First-principles data

Al2NbTi (space group #123), (3,3) superlattice | DFT (r2SCAN) | computed band gap 0.00 eV
Cu6TiIn (space group Pmm2), 1 + 1 superlattice | AM05 | computed band gap 0.00 eV
MnFeNi4GaSi (space group P4/mmm), 3 + 3 superlattice | hybrid DFT (HSE06) | computed band gap 0.00 eV
Au2BaP2Sr (space group #119), (1,1) superlattice | HSE12s | computed band gap 0.00 eV